Simulation summary

formula; system; theory; remark; result
In substituting for Hf in amorphous Hf41Si11N48; averaged over sites; r2SCAN; "not checked against measurements; a learned potential made the glass; other atoms move most in some hops; some hops end in hardly any well; sites were chosen for an easy hop of the host's atom"; migration barrier into a neighboring Hf vacancy 0.44 eV
La substituting for Hf in amorphous Hf41Si11N48; averaged over sites; PBEsol on r²SCAN geometries; "not checked against measurements; a learned potential made the glass; some hops end in hardly any well; sites were chosen for an easy hop of the host's atom"; "migration barrier into a neighboring Hf vacancy 1.19 eV; ΔQ relative to Hf self-diffusion (ΔE_m − E_b, vacancy mechanism, E_b > 0 for attraction) -1.34 eV"